Within DFT (PBEsol), YGaAlN3 (space group Cm) (+1.5% [001] uniaxial strain) is found to have a calculated direct band gap of 2.675 eV.